Compound; Space group; Case; Functional; Remark; Result
intermetallic Y2IrAl3; P6_3/mmc; -; r2SCAN; -; "Ir–Al nearest-neighbor distance 2.67 Å; Y–Al nearest-neighbor distance 3.10 Å"
YZrRu2; P4/mmm; -; r2SCAN; -; "interband imaginary permittivity ε″ at 0.5 eV 21; interband imaginary permittivity ε″ at 0.75 eV 17; interband imaginary permittivity ε″ at 1 eV 9.3; interband imaginary permittivity ε″ at 1.25 eV 18; interband imaginary permittivity ε″ at 1.5 eV 23; interband imaginary permittivity ε″ at 2 eV 17"
BaLuCuTe2Se; Cmcm; -; r2SCAN+rVV10 shifted to the HSE06 gap; -; "computed optical absorption onset relative to Eg 0.70 eV; direct absorption onset at α = 10 μm⁻¹ 3.14 eV; absorption coefficient at 589 nm from direct transitions 1.1 per μm; ideal solar cell efficiency for a 0.5 μm thick absorber with direct absorption only 14.1 %"
Ni2Rh4Sn2B; I4/mmm; 119Sn Mössbauer spectrum; r2SCAN; -; "δIS (Sn, rel. to CaSnO3 or SnO2) 1.39 mm/s; quadrupole splitting ΔEQ of Sn 0.30 mm/s; EFG tensor eigenvalue Vzz for Sn -3.68 ×10²¹ V/m²; asymmetry parameter η of the Sn EFG tensor 0.00"
strontium indium silicide (Sr4In3Si); Pmm2; -; r2SCAN; -; density of states at the Fermi level 0.27 per eV per atom
barium strontium yttrium oxide (BaSr2Y6O12); P-6; -; r2SCAN; -; "E_above_hull 16 meV/atom; E_coh 6.66 eV atom⁻¹; mass per unit volume 5.47 g/cm3"
YScCTe; P-6m2; -; r2SCAN; -; "wavelength of the reflectance dip 460 nm; reflectivity at the bottom of the spectral dip 28 %"
cerium manganese aluminum sulfide (Ce3MnAlS7); P6_3; -; r2SCAN shifted to the HSE06 gap; -; "real part of the refractive index at 589 nm with the electric field perpendicular to c 2.44; nc(589 nm) 2.43"
cobalt vanadium oxide (CoV3O8); Iba2; -; r2SCAN+U; -; "E_above_hull 0.0 meV/atom; mass per unit volume 3.81 g/cm3"
Li2SeI6; R-3; -; r2SCAN+rVV10 shifted to the HSE06 gap; -; "real part of the refractive index at 589 nm with the electric field perpendicular to c 3.71; nc(589 nm) 3.62"
rubidium erbium beryllium selenide (RbErBeSe3); Cmcm; -; r2SCAN+rVV10; 4f levels left out; "E_above_hull 26 meV/atom; mass per unit volume 5.21 g/cm3"
Ag2Au5Zn2In; P4/mbm; -; r2SCAN; -; V/N 18 Å³/atom